DFT results

Within PBE0-D3(BJ)//ωB97X-D3(BJ), the gas-phase dissociative electron attachment e⁻ + AlCl3(NCMe) → AlCl3⁻ + MeCN (NCMe: acetonitrile) (remark: not checked against measurements) is found to have a 0 K thermochemical limit for the reaction of -0.19 eV.
Within TASK on r2SCAN geometries, diamond-structure Si (Fd-3m) in which Te replaces 1.85% of the atoms (N_Te = 9.2×10²⁰ cm⁻³) (periodic array of neutral dopants, at the undoped r2SCAN lattice, no spin-orbit coupling) (remark: not checked against measurements) is found to have a change in VBM energy due to doping, with the host atom cores as reference of -0.110 eV, a retained spectral weight at the valence band maximum (VBM) of 97 %, a Te contribution to the valence band maximum of 3.2 %, a change in CBM energy due to doping, with the host atom cores as reference of -0.212 eV, a CBM spectral weight of 78 % and an atom-projected weight of Te at the conduction band edge EC of 8.6 %.
The removal of one surface atom as GaCl3(g) on clean GaAs(110) surface after uptake of 8.9 Cl atoms/nm² (1.35 nm² cell) was studied in HSE06//r2SCAN+rVV10 (remark: not checked against measurements; a rebuilt layer, which a real surface needn't reach; an upper bound), where its lowest removal energy found among the sites, with any ligands supplied by the surface equals 0.29 eV.
Within r2SCAN+rVV10//rev-vdW-DF2, cyclo[CCCH(O)CHCH]* + * → cyclo[CCCCH(O)CH]* + H* over Ru(10-15) (remark: not checked against measurements) is found to have a reaction energy with each species adsorbed separately of 0.00 eV.
Mo3Si (trimolybdenum silicide) (space group Pm-3n, cubic) (stoichiometric crystal) was studied in PBEsol + transition-state theory with r2SCAN vibrations (remark: the same calculation in r2SCAN missed its lab check on diffusion in compounds; a lower path may exist), where its Ea of the net-transport (non-tracer) diffusivity of Mo at 300 °C equals 3.48 eV, its base-10 logarithm of the net-transport diffusion coefficient of molybdenum, as distinct from its tracer value, in cm²/s at 100 °C equals -48.6, its base-10 logarithm of the net-transport diffusion coefficient of molybdenum, as distinct from its tracer value, in cm²/s at 300 °C equals -32.3 and its base-10 logarithm of the net-transport diffusion coefficient of molybdenum, as distinct from its tracer value, in cm²/s at 400 °C equals -27.7.
Within r²SCAN, wurtzite AlN with 8.33% Zn on the cation sublattice and 8.33% O on the anion sublattice (stress-free, one quasi-random Al44Zn4N44O4 cell, uniform polarization reversal through the layered hexagonal structure) (remark: not checked against measurements) is found to have a ΔEsw (switching barrier) of 235.1 meV per formula unit and a total energy change on polarization reversal with the dopant configuration frozen of 8.5 meV per formula unit.
An O atom (bonded to 1 In, 1 Ga and 2 Zn; 2.77 Å from the defect) at an O vacancy holding one H (charge +1; as H on metal; the missing O was bonded to 1 In, 1 Ga and 2 Zn; nearest metals Zn at 1.9 Å, Zn at 2.0 Å, Ga at 2.9 Å, Ga at 3.0 Å and In at 3.7 Å) in amorphous 4:2:3 indium-gallium-zinc oxide was studied in r²SCAN (remark: such values missed their lab check; a learned potential made the glass; includes a lasting rearrangement of the glass), where its ¹⁷O quadrupolar coupling constant C_Q equals 3.19 MHz and its electric field gradient asymmetry parameter equals 0.32.
Within ωB97M-V/SMD//B3LYP-D4, the aqueous reaction H2SO4 + Sn(OH)2(CH3)(OSn(OH)2(CH3)) → Sn(OH)3(CH3) + Sn(OH)2(CH3)(OS(O)2(OH)) (undissociated molecules at 1 mol/L in pure water, no explicit solvent) (remark: checked against only a few measurements) is found to have a Gibbs free energy change for the reaction at 25 °C of -43.4 kJ mol⁻¹ and an electronic energy of reaction of -30.3 kJ mol⁻¹.
Within GGA-PBEsol, the Ir (FCC) Sigma 13 (320) STGB with tilt axis [001] (remark: not checked against measurements) is found to have a W_sep (work of separation) of 4.92 J m-2.
Within harmonic transition-state theory on r2SCAN+rVV10//rev-vdW-DF2, the reaction Si(CH3)2(N(C(CH3)(NCH3))(CH3))* → Me-amd* + Si(CH3)2* on Ni(111) (Me-amd: N,N'-dimethylacetamidinate) (remark: the same calculation in rev-vdW-DF2 missed its lab check on barriers) is found to have a base-10 logarithm of the forward reaction rate constant in s⁻¹ at 200 °C of 9.5, a base-10 logarithm of the forward reaction rate constant in s⁻¹ at 300 °C of 10.2, a base-10 logarithm of the forward reaction rate constant in s⁻¹ at 400 °C of 10.7 and a log₁₀(k_−1/s⁻¹), reverse step, per site with θ = 1 for each reacting adsorbate, T = 300 °C of 7.7.
Within rev-vdW-DF2, CHCHCHCHCHCHCCH* on Cu(111) is found to have a net Bader charge of the adsorbate of -1.15 e, a work-function difference between the surface with and without the adsorbate, one adsorbate per 0.9 nm² of -1.03 eV and a highest harmonic vibrational frequency of the adsorbate of 3063 cm⁻¹.
Within r2SCAN + Landauer transport, the Σ25 (430)[001] symmetric tilt grain boundary in rock-salt TiN (remark: this method missed its lab check on pure metals' clean boundaries; may not be converged) is found to have a specific resistance of 0.774 fΩ m², a mean reflection coefficient for electrons of 49.2 % and an area-normalised Landauer conductance, G/A of 0.6362 ×10¹⁵ S/m².
Within PBE0-D3(BJ), the gas-phase reaction Hf(vinyl)4 → HfH(vinyl)3 + C2H2 (remark: not checked against measurements) is found to have a reaction enthalpy ΔHr at T = 298 K of 197.6 kJ mol⁻¹ and an entropy change of the reaction at 298 K and 1 bar of 124 J/(mol K).
Within r²SCAN, a Ga atom (bonded to 4 O; to 5 O without the defect; 2.92 Å from the defect) at an O vacancy holding one H (charge -1; as H on metal; the missing O was bonded to 1 Ga and 3 Zn; nearest metals Zn at 1.8 Å, Zn at 1.9 Å, Zn at 2.0 Å, Ga at 3.0 Å and In at 3.3 Å) in amorphous InGaZnO4 (remark: such values missed their lab check; a learned potential made the glass; it may ionize in a larger cell; metals trap two of the electrons, and in HSE06 such forms are almost never as stable as charge +1) is found to have a gallium-71 quadrupolar coupling C_Q of -24.4 MHz and an electric field gradient asymmetry parameter of 0.78.
the (21-30)-oriented 180° domain wall in GaN with the wurtzite structure (an IDB* with a kink every 2½ cells, whose step moves those kinks, at -1% biaxial strain across the polar axis) was studied in HSE06 on r2SCAN+rVV10 geometries (remark: not checked against measurements), where its EDW equals 375 mJ/m² and its areal energy barrier for rigid domain-wall motion by one step equals 225.4 mJ/m².
An O atom (bonded to 1 In, 2 Ga and 1 Zn at 1.93 to 2.23 Å) in amorphous 3:1:1 indium-gallium-zinc oxide (defect-free, quenched sample 1) was studied in LAK on r2SCAN geometries (remark: such values missed their lab check; a learned potential made the glass), where its ¹⁷O quadrupolar coupling constant C_Q equals -2.04 MHz.
Within optB88-vdW//r2SCAN+rVV10, the reaction MoCl5 → MoCl4* + Cl* on a-HfO2 (6.7 OH/nm²) (1.19 nm² cell) (remark: r2SCAN+rVV10 missed its lab check on barriers; one patch of a glass that a learned potential made; other bonds change too) is found to have a transition-state energy relative to the separated reactants of -2.36 eV.
the gas-phase dissociative electron attachment e⁻ + As(tBu) → As⁻ + tBu was studied in PBE0-D3(BJ)//ωB97X-D3(BJ) (remark: not checked against measurements), where its 0 K thermochemical limit for the reaction equals 1.24 eV.
Within r²SCAN, S on a Ni site at the Σ7 (321)[-111] symmetric tilt grain boundary of CsCl-structured NiAl (one solute atom per 0.92 nm²) (remark: not checked against measurements) is found to have a Rice-Wang change in work of separation per solute atom, solute at its most stable site on either fracture surface (negative if embrittling) of -2.36 eV, a change in ideal work of separation per area, solute in its most stable free-surface site on either side of -0.41 J m-2 and a FS segregation energy of the solute from a substitutional site in bulk NiAl, minimum-energy site on either fracture surface (negative = bound) of -4.03 eV.
Within ωB97M-V//ωB97X-D3(BJ), the gas-phase ion-pair formation e⁻ + SnMe3(CF3) → SnMe2(CF3)⁺ + CH3⁻ + e⁻ (remark: not checked against measurements) is found to have a 0 K thermochemical limit for the reaction of 10.10 eV.
Within optB88-vdW//rev-vdW-DF2, an adlayer of atomic C on Si-terminated MnP-type RhSi(011) (axes b < a < c) (1.58 nm² cell) (remark: not checked against measurements; the surface itself rearranges) is found to have a mean energy of formation per adsorbate from CH4(g) and H2(g) at 10.1 per nm² of 2.93 eV.
Within transition-state theory on r2SCAN+rVV10 (no better than guessing on published processes), the initial uptake of tetrakis(dimethylamido)hafnium after the inhibitor 3-hexyne (100 Pa; a full layer wherever it stays) on bare W(110) vs. a-HfO2 (6.7 OH/nm²) (precursor at 10 Pa) (remark: this method missed its lab check on sticking probabilities; first steps on ideal surfaces, not a film's selectivity; one patch of a glass that a learned potential made; this approach missed its lab check on selectivity; uptake on W(110) is rough) is found to have a log10 of the ratio of the uptake rate on W(110) to that on HfO2 at 150 °C of -22.1, a log10 of the ratio of the uptake rate on W(110) to that on HfO2 at 250 °C of -19.9 and a log10 of the ratio of the uptake rate on W(110) to that on HfO2 at 350 °C of -18.4.
Within ωB97X-D3(BJ), gaseous NiF3⁻ (triplet, anion of: nickel trifluoride) is found to have a Ni(center)–F(ligand) distance of 1.832 Å, a minimum F-Ni-F angle of 118 degrees and a largest ∠F–Ni–F of 119 degrees.
aqueous Si-F bond hydrolysis in the fluorinated SiO2 cluster model Si(OSiH3)3-F with NH3 assistance (3 further explicit waters, etchant at 1 mol/L, an alternative to the lowest path found, associative path) was studied in ωB97M-V/SMD//B3LYP-D4 (remark: this method missed its lab check), where its largest free energy barrier at 25 °C measured from the reactants or any preceding minimum equals 53.3 kJ mol⁻¹.
an O vacancy with Mg in place of Hf beside it near the interface of amorphous HfO2 on amorphous In2O3 (0.0 Å into the amorphous HfO2 from interface 1) was studied in r²SCAN (remark: one site in one model; a lower structure may be missing; not checked against measurements), where its passivation reaction energy (negative if exothermic) exchanging atoms with hcp Mg and hcp Hf (Fermi level at mid-gap of amorphous In2O3) equals 5.65 eV.
N on O's site in anatase TiO2 (space group I41/amd) (charge -1, atom: O with 3 Ti at 1.89 to 2.12 Å, 4.0 Å from the defect) was studied in r²SCAN, where its ground-state q_Bader(O) equals -1.16 e and its Bader charge difference Δq of O (defective minus pristine crystal) equals 0.00 e.
Within ωB97M-V/SMD//B3LYP-D4 with no outer waters, HNCS(aq) (singlet, protonated at N; ligand, in any protonation state: thiocyanate) is found to have a HOMO level of -9.593 eV, a LUMO energy level (E_LUMO, potentially a diffuse state) of 0.983 eV, a solvation free energy (continuum model) of -6.9 kJ mol⁻¹ and a molecular electric dipole moment of 3.22 D.
Al(CH3CH(CH2)CH3)2(EtCp) adsorbed on Al/Ir-terminated IrAl(110) was studied in optB88-vdW//rev-vdW-DF2 (remark: the same calculation in rev-vdW-DF2 missed its lab check on binding energies), where its adsorption Gibbs free energy ΔG_ads(T, p) at T = 200 °C and p = 10 Pa, harmonic approximation equals -1.43 eV, its adsorption Gibbs free energy ΔG_ads(T, p) at T = 300 °C and p = 10 Pa, harmonic approximation equals -1.07 eV and its adsorption Gibbs free energy ΔG_ads(T, p) at T = 400 °C and p = 10 Pa, harmonic approximation equals -0.71 eV.
Within ωB97M-V//ωB97X-D3(BJ), gaseous CH3I (name: iodomethane) is found to have an I 5p contribution to the orbital occupied by the extra electron in the fragmented anion of 99 % and a ⟨r²⟩^(1/2) of the extra electron's orbital in the dissociated anion of 1.6 Å.
Interstitial Ar in MgO (space group Fm-3m) was studied in HSE06 (remark: the carriers may be the host's own; a lower state may be missing; the host's gap may be too narrow; the guest may have taken a host atom's site; this method missed its lab check), where its (2+/0) transition level above the valence band equals 3.19 eV and its (2+/0) transition level below the conduction band equals 3.35 eV.
A Ga atom (bonded to 4 O; 3.54 Å from the defect) at interstitial H (charge -1; as H on metal; nearest metals In at 1.9 Å, In at 2.0 Å, Ga at 2.6 Å, In at 2.9 Å and Ga at 3.4 Å) in amorphous In-Ga mixed oxide with a molar In-to-Ga ratio of 1:1 was studied in LAK on r2SCAN geometries (remark: such values missed their lab check; a learned potential made the glass; usually not the lowest form at this charge; includes a lasting rearrangement of the glass), where its gallium-71 quadrupolar coupling C_Q equals 26.7 MHz.
Within rev-vdW-DF2//r2SCAN+rVV10, the reaction O-H* + Hf(NMe2)4 → O-Hf(NMe2)3* + HNMe2 (Hf(NMe2)4 = tetrakis(dimethylamido)hafnium) at a full inhibitor layer of acetic acid (bound by AcOH + OH* → C2H3O2* + H2O; 3.9 per nm²), less one molecule per cell, on a-Ta2O5 (4.7 OH/nm²) (1.27 nm² cell) (remark: not checked against measurements; one patch of a glass that a learned potential made; the slab has a lower form) is found to have a ΔE_rxn (separated reactants → adsorbed products) of -1.97 eV.